## tetragonal FeCoNi₃ [I4mm, no. 107]
PBEsol+DMFT results
largest lasting magnetic moment of any d shell in the paramagnetic regime: 2.148 Bohr magnetons
max. instantaneous d moment: 2.574 Bohr magnetons